DFT results

We ran DFT-HSE06 on Al substituting for W adjacent to V_Se in free-standing monolayer 2H-WSe₂ (remark: not checked against measurements) and found that its formation energy when neutral (from fcc Al, bcc W and solid Se) is 4.40 eV.